Compound	Space group	Case	Method	Remark	Result
CsPbSb	P6$_3$mc, hexagonal	-	DFT (PBEsol)	without LO-TO splitting	highest Γ-point phonon frequency 140 1/cm
WMo2NbSe8	P3m1	-	rVV10	-	bulk modulus B$_0$ 49 GPa
TiTa$_2$C	Cmmm, orthorhombic	-	SG4	-	DOS within ~0.2 eV of E$_F$ 0.519 states/eV per atom; avg. Fermi velocity v$_F$ 3.235 10⁵ m/s
Sn7Ge4Si	P3m1	-	DFT (PBEsol)	-	ΔH$_f$ 0.08 eV per atom
TaPtS$_2$Se$_2$	Cm, monoclinic	-	optB88-vdW	-	DOS within ~0.2 eV of E$_F$ 0.580 states/eV per atom
ZrCo$_6$P$_4$	P$\bar{6}$m2, hexagonal	under biaxial strain of +1.2% in the (10$\bar{1}$0) plane	MS0	-	DOS within ~0.4 eV of E$_F$ 0.667 states/eV per atom
CSi$_7$	P$\bar{4}$m2, tetragonal	-	r2SCAN meta-GGA	-	DOS within ~0.2 eV of E$_F$ 0.025 states/eV per atom
Cs$_2$NbI$_6$	Fm$\bar{3}$m, cubic	under biaxial strain of -1.2% in the (110) plane	DFT-LDA	doubtful: a missing or small moment may come from starting with too little spin, or none	DOS within ~0.2 eV of E$_F$ 1.060 states/eV per atom
dilithium molybdate (Li$_2$MoO$_4$)	Fd$\bar{3}$m, cubic	-	DFT-LDA	doubtful	hole conductivity effective mass (directional harmonic mean) 1.847 mₑ
BaSc2S4O12	P-1	-	HSE06 hybrid DFT	-	calculated band gap E$_g$ 5.21 eV
WRh2Ga	I4/mmm	-	TPSS	-	DOS within ~0.2 eV of E$_F$ 0.758 states/eV per atom; avg. Fermi velocity v$_F$ 3.155 10⁵ m/s
Lu$_3$PdNi$_2$	P4/mmm, tetragonal	under biaxial strain of -2% in the (100) plane	HSE06 hybrid DFT	-	average volume per atom 18.3 A^3/atom
CoPt$_2$Ni$_3$GeSi$_5$	Pmm2, orthorhombic	-	MACE-MPA-0 (machine-learned potential)	-	lowest Γ-point phonon frequency excluding acoustic modes (imaginary reported as negative) 52.64 1/cm
La$_4$Zn$_2$Ga	R$\bar{3}$m, rhombohedral	-	DFT (PBEsol)	-	bulk modulus B$_0$ 43 GPa
Cr$_3$S$_4$	R$\bar{3}$, rhombohedral	-	BEEF-vdW	doubtful: the average over energy may be far from the value at the Fermi level itself, and can even change the other way	DOS within ~0.4 eV of E$_F$ 0.714 states/eV per atom
A15 V$_3$Au	-	-0.5% axial strain in the [001] direction	DFT (PBEsol)	-	DOS within ~0.2 eV of E$_F$ 1.756 states/eV per atom; total energy per atom referenced to zero strain 0.351 meV/atom; longitudinal stress in uniaxial tension (+) or compression (−) -1.564 GPa